Computed values

Calculations on the point defect Nb_Ti (site 7 of 7) in monoclinic ordered Hf0.125Ti0.875Si (space group Pm) (1 in 14) with r²SCAN yield a density of states N(E) averaged over approximately EF ± 0.4 eV of 0.363 states/eV per atom.
With PBE, we obtain for the neutral point defect Va_La in rhombohedral lanthanum platinum silicide (LaPt2Si) (space group R-3m) (32-atom cell) a density of states N(E) averaged over approximately EF ± 0.4 eV of 0.487 states/eV per atom.
With PBEsol, we obtain for the neutral point defect Va_Hf in trigonal hafnium zirconium nitride (HfZr2N3) (space group P-3m1) (24-atom cell) (remark: doubtful) a density of states N(E) averaged over approximately EF ± 0.4 eV of 0.255 states/eV per atom.
Calculations on hexagonal ordered Ta0.75Nb0.25C (space group P-6m2) with rSCAN (remark: doubtful) yield a density of states N(E) averaged over approximately EF ± 0.4 eV of 0.380 states/eV per atom.
With PBE, we obtain for the neutral point defect Va_Sr in tetragonal ordered Sr0.5Ca0.5 (space group P4/mmm) (32-atom cell) a density of states N(E) averaged over approximately EF ± 0.4 eV of 1.294 states/eV per atom.
With r²SCAN, we obtain for the neutral point defect Va_Si (site 2 of 5) in trigonal TaSi5C6 (space group P3m1) (48-atom cell) a density of states N(E) averaged over approximately EF ± 0.4 eV of 0.190 states/eV per atom.
With r2SCAN+rVV10, we obtain for TaWS4 (space group P-6m2) a density of states N(E) averaged over approximately EF ± 0.4 eV of 0.320 states/eV per atom.
With PBEsol, we obtain for S substituting for As in GaAlNAs (space group P3m1) (25% S) a density of states N(E) averaged over approximately EF ± 0.4 eV of 0.163 states/eV per atom.
Calculations on a neutral C interstitial in WN (space group P63mc) (36-atom cell) with PBEsol yield a density of states N(E) averaged over approximately EF ± 0.4 eV of 0.533 states/eV per atom.
Calculations on trigonal ordered Ga0.5Al0.5Sb0.5P0.5 (space group P3m1) with LDA yield a density of states N(E) averaged over approximately EF ± 0.4 eV of 0.088 states/eV per atom.
Calculations on Zn substituting for Pt in PtPdSi2 (space group Pmn21) (25% Zn) with PBEsol yield a density of states N(E) averaged over approximately EF ± 0.4 eV of 0.291 states/eV per atom.
Calculations on trigonal Zn3Si2GeP6 (space group P31m) with PBE+D3(BJ) (remark: doubtful: the average over energy may be far from the value at the Fermi level itself, and can even change the other way) yield a density of states N(E) averaged over approximately EF ± 0.4 eV of 0.190 states/eV per atom.
Calculations on hexagonal scandium silver titanium nitride (Sc2AgTiN4) (space group P-6m2) with WC yield a density of states N(E) averaged over approximately EF ± 0.4 eV of 0.209 states/eV per atom.
Calculations on C15 LaIr2 with PW91 yield a density of states N(E) averaged over approximately EF ± 0.4 eV of 0.682 states/eV per atom.
With PBEsol, we obtain for Hf substituting for Ta in CaTaFe4 (space group F-43m) (1 in 4) a density of states N(E) averaged over approximately EF ± 0.4 eV of 0.829 states/eV per atom, a spin polarisation near the Fermi level of -0.39 %, a net spin magnetic moment per cell of 22.57 μ_B and a largest atomic spin magnetic moment of 1.667 μ_B.
Calculations on NiPd3 (space group Pm-3m) with PBE yield a density of states N(E) averaged over approximately EF ± 0.4 eV of 1.521 states/eV per atom, a spin polarisation near the Fermi level of -40.15 % and a largest atomic spin magnetic moment of 0.796 μ_B.